DFT results

crystal & symmetry & case & method & remark & result \\
\hline
α-Al2O3 & - & complex formed by a hafnium-on-aluminum substitution and a lanthanum-on-aluminum substitution, charge 0, spin 1/2, about C3 symmetry, nucleus: O with 3 Al at 1.80 to 1.94 Å and 1 La at 2.16 Å, 4.05 Å from the atom with the most spin, mean of 3 alike & r2SCAN on HSE06 geometries & in a test radical the isotropic part was over 25% off the all-electron value & ¹⁷O isotropic hyperfine coupling constant -2.75 MHz; ¹⁷O dipolar hyperfine coupling T (A∥ = a_iso + 2T) -0.70 MHz \\
InGaZnO4 (indium gallium zinc oxide) & P2/m, #10 & complex formed by a nitrogen-on-oxygen substitution and an indium vacancy defect, Ga and Zn ordered in rows, charge +1, spin 1/2, on the In site with 6 O at a mean 2.19 Å and the O site with 1 Ga and 3 In at a mean 2.15 Å, about C1 symmetry, nucleus: In with 6 O at 2.11 to 2.46 Å, 2.85 Å from the atom with the most spin & HSE & the isotropic part lacks core polarization & smallest-magnitude principal component of the indium-115 hyperfine interaction 64.9 MHz; indium-115 hyperfine tensor eigenvalue with the second-largest absolute value 67.0 MHz; largest-magnitude principal value of the ¹¹⁵In hyperfine tensor 78.9 MHz \\
molybdenum at the Σ3 (112)[1-10] symmetric tilt grain boundary in fcc iridium & - & substituting on the most open Ir site, one solute atom per 0.72 nm² & r²SCAN & this method missed its lab check & E_seg relative to a substitutional site in bulk Ir (negative if bound) 0.32 eV \\
a shorted capacitor of wurtzite Al0.67Sc0.33N (0001) on Al(111) and under Ru(0001) & - & 8 cation planes thick, ordered alloy with zigzag chains of the rarer cation, fcc Al and hcp Ru strained to fit the film, abrupt single-domain model & TASK on r2SCAN+rVV10 geometries & not checked against measurements; an electrode reconstructed; such voltages were far off in lab checks, mostly with the wrong sign & (φn^top − φn^bottom)/e at zero displacement field 0.54 V \\
amorphous In-Ga-Zn oxide (In:Ga:Zn = 2:1:1) & - & O atom (bonded to 2 In and 1 Zn; to 3 In and 1 Zn without the defect; 2.56 Å from the defect) at interstitial H (charge +1; as a hydroxyl; nearest metals Zn at 2.6 Å, In at 2.7 Å, In at 3.0 Å, In at 3.0 Å and In at 3.0 Å) & r²SCAN & such values missed their lab check; a learned potential made the glass; includes a lasting rearrangement of the glass & oxygen-17 quadrupolar coupling C_Q -3.65 MHz; EFG asymmetry parameter η 0.62 \\
CuAu-I GaAlAs2 & - & interstitial tungsten, an ordered alloy & DD-RSH-CAM & a lower state may be missing; this method missed its lab check on levels & emission FWHM at 300 K for hole capture in charge state 0 0.21 eV \\
cleavage reaction N2H4(a) → 2 NH2(a) on the C6H6-covered Mo(110) facet (1.7 C6H6 per square nanometre) & - & 1.75 nm² cell & optB88-vdW//rev-vdW-DF2 & the same calculation in rev-vdW-DF2 missed its lab check on clean surfaces' barriers & activation energy from the adsorbed reactant 0.17 eV; ETS − E(separately adsorbed products) 3.05 eV \\
Dy2O3 & Ia-3 & Se on O's site & DD-RSH-CAM & - & d_min(Se–Dy), q = 0 2.56 Å; distance of the Se atom from the lattice site, charge 0 0.55 Å; d_min(Se–Dy), q = -1 2.55 Å; distance of the Se atom from the lattice site, charge -1 0.54 Å; d_min(Se–Dy), q = -2 2.56 Å; distance of the Se atom from the lattice site, charge -2 0.53 Å \\
pristine AlN(10-10) & - & ordered monolayer of the carboxylic acid C13H23F3O2 (R-COOH → RCOO* + H*, R = 12,12,12-trifluorododecyl, H* on a surface anion), 3.24 molecules per nm², 1 per cell & rev-vdW-DF2 & this kind of calculation missed its lab check; such tilts were far too large & chain tilt angle from the surface normal 52 deg \\
Al(CH3CH(CH2)CH3)3 on Al-terminated Ni2Al3(10-11) & - & - & optB88-vdW//rev-vdW-DF2 & the same calculation in rev-vdW-DF2 missed its lab check; some starts fell apart, so it may be short-lived & energy of adsorption (negative = exothermic) -1.57 eV; formation energy (reference species: Al(s), CH4(g), H2(g)) 6.00 eV \\
monoclinic ZrO2 & P21/c & Ga on Zr's site next to N on O's site, charge +2, on the O site with 3 Zr at 2.05 to 2.16 Å, atom: N with 2 O at 1.42 to 1.46 Å, 1 Ga at 1.91 Å and 1 Zr at 2.43 Å, part of the defect & r²SCAN & - & ground-state Bader charge of N -0.19 e \\
HfO2 & Pca21 & Mg on Hf's site, net spin 1 μB at charge +1 and 0 μB at charge 0, in a metastable form at charge 0 & DD-r2SCAN & the same atoms are lower as another defect; such values missed their lab check & vertical emission energy for recombination of a conduction band electron with the defect in charge state +1 4.01 eV; vertical photoionization energy for electron emission from charge state 0 6.81 eV; vertical emission energy for radiative capture of a hole by the defect in charge state 0 0.07 eV; optical ionization energy (vertical) for hole detrapping from charge +1 2.87 eV \\